First-principles data

[r2SCAN+rVV10] rhombohedral As2S3 [No. 161]: net spin moment = 0.00 μ_B/atom
[r²SCAN] LiTl2GaF6 [Fm-3m]: net spin moment = 0.00 μ_B/atom
[r2SCAN+rVV10] ZrTa2S6 [C2/m]: net spin moment = 0.00 μ_B/atom
[HSE06] monoclinic LaGdCuTiO6 [No. 4]: net spin moment = 0.00 μ_B/atom